DFT results

According to LDA, Sr₄Ca₄SiGe₃ (I4mm, tetragonal) (remark: doubtful: it includes the strain energy of another functional's geometry) has an energy of mixing from SrCaGe and SrCaSi in the P4/nmm structure of 0.113 meV/atom.